Computed values

According to phonons at Γ and the response to a field (r2SCAN+rVV10), tetragonal CuGa2AsTe2 (#119) (temperature: 300, bands: hse06, carriers: holes, doping: 19) has a low-frequency dielectric constant used as input to AMSET of 14.1 and an effective PO phonon energy ħω_PO of 28 meV.
According to phonons at Γ and the response to a field (r2SCAN+rVV10), cubic Ce3Pt3Sb4 (#220) (temperature: 600, carriers: electrons, doping: 19) has a low-frequency dielectric constant used as input to AMSET of 48.7 and an effective PO phonon energy ħω_PO of 14 meV.
At the phonons at Γ and the response to a field (r2SCAN+rVV10) level, La2S3 (Pnma) shows a low-frequency dielectric constant used as input to AMSET of 18.5 and an effective PO phonon energy ħω_PO of 36 meV.
According to phonons at Γ and the response to a field (r2SCAN+rVV10), monoclinic RbIn5S8 (#12) has a low-frequency dielectric constant used as input to AMSET of 21.8 and an effective PO phonon energy ħω_PO of 21 meV.
At the phonons at Γ and the response to a field (r2SCAN) level, tetragonal ordered ZnSe0.5S0.5 (#115) shows a low-frequency dielectric constant used as input to AMSET of 9.0 and an effective PO phonon energy ħω_PO of 36 meV.
According to phonons at Γ and the response to a field (r2SCAN+rVV10), HfH2S (R3m) has a low-frequency dielectric constant used as input to AMSET of 35.3 and an effective PO phonon energy ħω_PO of 87 meV.
At the phonons at Γ and the response to a field (r2SCAN+rVV10) level, Cs2P2S6 (Immm) shows a low-frequency dielectric constant used as input to AMSET of 5.3 and an effective PO phonon energy ħω_PO of 18 meV.
At the phonons at Γ and the response to a field (r2SCAN+rVV10) level, orthorhombic Rb2As3 (#69) shows a low-frequency dielectric constant used as input to AMSET of 7.7 and an effective PO phonon energy ħω_PO of 13 meV.
At the phonons at Γ and the response to a field (r2SCAN) level, orthorhombic ordered Mg0.5Zn0.5Se (#31) shows a low-frequency dielectric constant used as input to AMSET of 8.0 and an effective PO phonon energy ħω_PO of 35 meV.
According to phonons at Γ and the response to a field (r2SCAN+rVV10), orthorhombic Ca5In2Sb6 (#55) (temperature: 600, carriers: electrons, doping: 19) has a low-frequency dielectric constant used as input to AMSET of 19.6 and an effective PO phonon energy ħω_PO of 22 meV.
At the phonons at Γ and the response to a field (r2SCAN+rVV10) level, rhombohedral ordered MgTe0.5Se0.5 (#160) shows a low-frequency dielectric constant used as input to AMSET of 7.1 and an effective PO phonon energy ħω_PO of 39 meV.
According to phonons at Γ and the response to a field (r2SCAN+rVV10), Mg2ZnSe2S (Cmc21) has a low-frequency dielectric constant used as input to AMSET of 7.4 and an effective PO phonon energy ħω_PO of 41 meV.
At the phonons at Γ and the response to a field (r2SCAN+rVV10) level, tetragonal CdIn2Se4 (#121) shows a low-frequency dielectric constant used as input to AMSET of 10.3 and an effective PO phonon energy ħω_PO of 22 meV.
According to phonons at Γ and the response to a field (r2SCAN+rVV10), defect chalcopyrite HgGa2Te4 (#82) has a low-frequency dielectric constant used as input to AMSET of 13.8 and an effective PO phonon energy ħω_PO of 15 meV.
At the phonons at Γ and the response to a field (r2SCAN+rVV10) level, trigonal YCuTe2 (#156) (temperature: 600, carriers: electrons, doping: 19) shows a low-frequency dielectric constant used as input to AMSET of 16.6 and an effective PO phonon energy ħω_PO of 22 meV.
According to phonons at Γ and the response to a field (r2SCAN+U), W3TeO12 (P1) has a low-frequency dielectric constant used as input to AMSET of 30.8 and an effective PO phonon energy ħω_PO of 77 meV.